Simulation summary

compound	system	method	remark	energy relative to the polar form [meV per 8-atom cell]
single-layer NbOI2-type NbOClI with Cl up and I down	in a form with the cell's two metals shifted opposite ways, on its own relaxed lattice	PBEsol	not checked against measurements	0.16